Simulation summary

Compound  Space group  Case  Theory  Remark  Result
WHfO5  I4mm, No. 107  -  LDA  doubtful: it includes the strain energy of another functional's geometry  formation energy -2.9 eV/atom
ordered WGe0.8Si1.2  Cm, No. 8  -2% (001) biaxial strain  MACE-MPA-0 (machine-learned potential)  -  average volume per atom 14 Å^3/atom
monoclinic Na3YCl6  P21/c  -  PET-OMat-S (machine-learned potential)  -  formation energy -2.2 eV/atom
Ge3C  Cm, No. 8  -  GFN1-xTB (tight binding)  -  average volume per atom 18 Å^3/atom
W4TaC5  P-6m2, No. 187  -  SevenNet-l3i5 (machine-learned potential)  -  average volume per atom 11 Å^3/atom
Mo4S3Se2Te3  Pm, No. 6  +3% (001) biaxial strain, out-of-plane dimension fixed  PBE+rVV10L  -  calculated E_gap 0.4 eV
Hf3Nb4  Fmm2  -1.5% uniaxial strain along [010]  PBE  -  unit-cell parameter a 3.391 Å; cell length b 4.887 Å; lattice parameter c 33.27 Å; calculated density 10.93 g/cm^3; mean nearest-neighbour distance 2.849 Å; shortest bond length from Nb to its first coordination sphere 2.761 Å
Ge2SnSiO8  Pm, No. 6  +0.5% (001) biaxial strain  PBEsol  -  unit-cell parameter a 4.469 Å; cell length b 2.940 Å; lattice parameter c 8.912 Å; calculated density 5.958 g/cm^3; mean nearest-neighbour distance 1.873 Å; shortest bond length from Ge to its first coordination sphere 1.899 Å
cobalt monosilicide  Fm-3m, No. 225  -  GFN1-xTB (tight binding)  -  energy relative to the P213 phase 138.7 meV atom⁻¹
NiPdPtFe  Pmmm, No. 47  -  PBEsol  -  unit-cell parameter a 3.617 Å; cell length b 3.788 Å; lattice parameter c 3.809 Å; calculated density 13.24 g/cm^3; mean nearest-neighbour distance 2.619 Å
BN  Fmm2  -  TPSS  doubtful: it includes the strain energy of another functional's geometry  energy relative to the P63/mmc phase 0.16 meV atom⁻¹
VWSe4  P-6m2, No. 187  same cell size and shape as WMoSe4  PBEsol  -  magnetic moment 0.1 μB/atom